Computed values

[PBEsol] PtBiSe (No. 198): average volume per atom = 22.3 A^3/atom
[r²SCAN+rVV10] Pd8Rh4Li4Ge3Si3 (No. 12): average volume per atom = 13.5 A^3/atom
[r²SCAN] Al2Zr5C3(01-12) surface (No. 166): vacuum work function = 3.36 eV
[HSEsol] NaGe10MoTe8Se4 (No. 156): mass per unit volume = 6.05 g/cm³, formation energy with respect to competing phases = 109 meV atom⁻¹